| Compound | System | Functional | Remark | Result |
|---|---|---|---|---|
| AlN | Sn on the Al site, charge -1 | r2SCAN meta-GGA | such values missed their lab check, which had only other elements | initial-state ΔEB(Al 2p) w.r.t. perfect crystal (avg. of 3 atoms at r = 3.1 Å from defect center, lower-valued of 2 site types at this r) -0.58 eV; initial-state Al 2p core-level binding energy shift relative to the pristine crystal, averaged over 6 atoms at 3.1 Å from the defect center (higher value of 2 inequivalent site types at that distance) -0.36 eV; Al 2p initial-state CLS (binding-energy scale, perfect-crystal reference) of one atom at a distance of 3.3 Å from the defect centre -0.50 eV; Al 2p initial-state CLS (binding-energy scale, perfect-crystal reference) of one atom at a distance of 4.7 Å from the defect centre -0.58 eV |
| corundum (Al2O3) | Mo in an interstitial position, charge 0 | r2SCAN meta-GGA | such values missed their lab check, which had only other elements | initial-state contribution to the Al 2p XPS binding-energy shift from the pristine crystal, averaged over 2 atoms 2.2 Å from the defect centre -0.30 eV; initial-state contribution to the Al 2p XPS binding-energy shift from the pristine crystal, averaged over 6 atoms 2.8 Å from the defect centre -0.04 eV; initial-state contribution to the Al 2p XPS binding-energy shift from the pristine crystal, averaged over 2 atoms 4.7 Å from the defect centre 0.35 eV |
| AlAs | O on the As site, charge +1 | r2SCAN meta-GGA | such values missed their lab check, which had only other elements | initial-state contribution to the Al 2p XPS binding-energy shift from the pristine crystal, averaged over 3 atoms 1.9 Å from the defect centre 1.06 eV; Al 2p initial-state CLS (binding-energy scale, perfect-crystal reference) of one atom at a distance of 3.6 Å from the defect centre 0.95 eV; initial-state contribution to the Al 2p XPS binding-energy shift from the pristine crystal, averaged over 2 atoms 4.3 Å from the defect centre 0.14 eV |